DFT results

DD-r2SCAN + one-dimensional multiphonon theory with HSE06 coupling predicts that the Lu_{Hf}-F_{O} complex in m-hafnium oxide (O site, CN = 3 (Hf), d_avg = 2.08 Å, M = 1 μB (q = +1), 0 μB (q = 0)) (remark: the host also self-traps holes; from an extrapolated curve; near or past the s-wave limit, so it only shows fast capture; such values missed their lab check badly, and real capture can be far faster) has a direct multiphonon hole capture cross-section at room temperature, charge state 0 of 1.6e-14 cm².
HSE06 + one-dimensional multiphonon theory gives the C_{Si}-C_{Si} complex in beta-silicon nitride (overall spin moment 0 μB when the defect charge is -2, 1 μB when it is -3, metastable arrangement when it is -2) (remark: it has rearranged away from the named sites; one charge is never the lowest (negative U); the carrier changes its orbital on the way; one vibration describes it poorly; from an extrapolated curve; the repulsion is overstated; such values missed their lab check badly, and real capture can be far faster) a σn (direct multiphonon, 300 K, q = -2) of 3.8e-22 cm², a σn (direct multiphonon, 150 K, q = -2) of 3.2e-24 cm², a σn (direct multiphonon, 450 K, q = -2) of 5.9e-21 cm², a direct multiphonon rate coefficient for electron capture at room temperature into the defect with initial charge q = -2 of 5.3e-15 cm³/s and a thermal activation energy of σn near 300 K, electron capture at q = -2 of 0.18 eV.